{"formula": "amorphous oxide of Ga and Zn in the atomic ratio 5:1", "case": "defect-free, melt-quenched sample 4", "xc": "LAK ΔSCF on r²SCAN geometries", "remark": "such values missed their lab check; a learned potential made the glass", "change in the mean binding-energy difference O 1s less Ga 2p (relative to crystalline β-Ga2O3) [eV]": -0.07, "change in the mean binding-energy difference O 1s less Zn 2p (relative to crystalline ZnO) [eV]": -0.18}
{"formula": "amorphous Ga2O3 (a-Ga2O3)", "case": "defect-free, melt-quenched sample 8", "xc": "HSE06 ΔSCF on r²SCAN geometries", "remark": "such values missed their lab check; a learned potential made the glass", "change in the mean binding-energy difference O 1s less Ga 2p (relative to crystalline β-Ga2O3) [eV]": -0.12}